Simulation summary

RhCp/Rh(211), 1.07 nm² cell by rev-vdW-DF2 (remark: a lone adsorbate has a lower form) => work function (0.9 per nm²) 4.34 eV, mean Bader charge per adsorbate (0.9 per nm²) 0.22 e